Simulation summary

* EtCOOH adsorbed on bare Mo(110), coverage 0.89 per nm², intact: vdW-DF2 shortest C-Mo bond length between adsorbate and surface 2.27 Å